First-principles data

## CaNiCr$_{3}$O$_{8}$ (space group R$\bar{3}$m)
PBE+U results
formation energy: -2.09 eV/atom

## NiCu5Al2 (space group R-3m)
revTPSS results
remark: doubtful: it includes the strain energy of another functional's geometry
formation energy: -0.20 eV/atom

## PtCu (space group P$\bar{6}$m2)
PW91 results
formation energy: -0.14 eV/atom

## Ru$_{4}$GeSi$_{3}$ (space group R3)
PBE results
formation energy: -0.53 eV/atom

## Ta2O5 (space group I4/mmm)
PBE results
formation energy: -2.73 eV/atom
observed: Ta2O5 (phase not stated): formation enthalpy -2048 kJ/mol (298 K)

## GaAl$_{2}$N$_{3}$ (space group P3m1)
LAK results
formation energy: -1.28 eV/atom

## LuTaO4 (space group Cmmm)
r²SCAN results
formation energy: -3.45 eV/atom

## Au$_{2}$CuSn$_{3}$ (space group Cm)
LDA results
remark: doubtful: it includes the strain energy of another functional's geometry
formation energy: -0.06 eV/atom

## SnGeS3Se (space group P3m1)
LDA results
remark: doubtful: it includes the strain energy of another functional's geometry
formation energy: -0.43 eV/atom

## CaHfCu$_{10}$ (space group P6/mmm)
vdW-DF2 results
remark: doubtful: it includes the strain energy of another functional's geometry
formation energy: -0.04 eV/atom

## PdFe$_{5}$ (space group P$\bar{6}$m2)
revPBE results
remark: doubtful: it includes the strain energy of another functional's geometry
formation energy: 0.28 eV/atom

## Nb$_{8}$C$_{5}$ (space group R$\bar{3}$m)
PBE results
formation energy: -0.59 eV/atom

## WNb$_{3}$O$_{8}$ (space group Pmmm)
PW91 results
formation energy: -2.55 eV/atom

## YAg$_{3}$ (space group Fm$\bar{3}$m)
PBE results
formation energy: -0.23 eV/atom

## InBSb$_{2}$ (space group Pmma)
LDA results
formation energy: 0.53 eV/atom

## Cu$_{2}$CeYSe$_{4}$ (space group C2/m)
PBEsol results
formation energy: -1.09 eV/atom

## ZrTaNb$_{4}$N$_{6}$ (space group P3m1)
PET-OMat-S (machine-learned potential) results
formation energy: -1.07 eV/atom

## Hf2NbVSi4 (space group Pmmm)
PBE results
formation energy: -0.34 eV/atom

## LiNiVO$_{4}$ (space group Imma)
PBE+U results
formation energy: -2.12 eV/atom

## ReVS3Te (space group P3m1)
LDA results
remark: doubtful: it includes the strain energy of another functional's geometry
formation energy: -0.64 eV/atom

## rock-salt SnP
PBEsol results
formation energy: -0.08 eV/atom

## Mg$_{3}$P$_{2}$ (space group Pn$\bar{3}$m)
MACE-MPA-0 (machine-learned potential) results
formation energy: -0.49 eV/atom
observed: Mg3P2 (Ia-3): formation enthalpy -464.6 kJ/mol, or -0.9631 eV/atom (298 K, relative to white phosphorus)

## CaPbTi$_{2}$S$_{6}$ (space group P4/mmm)
PBEsol results
formation energy: -1.12 eV/atom

## SnGe2Sb2Te6 (space group R3m)
optB88-vdW results
formation energy: -0.14 eV/atom